Computed values

Within DD-PBE0 on HSE06 geometries, Te on O's site in bixbyite In2O3 [Ia-3] (charge +1, spin 1/2, about C1 symmetry, nucleus: Te with 1 O at 2.25 Å and 4 In at 2.55 to 3.06 Å, part of the defect and with the most spin) (remark: this charge is never the stable one; the isotropic part lacks core polarization) is found to have an isotropic ¹²⁵Te hyperfine coupling a of -1681 MHz and an anisotropic ¹²⁵Te hyperfine constant b (A∥ = a + 2b) of -401 MHz.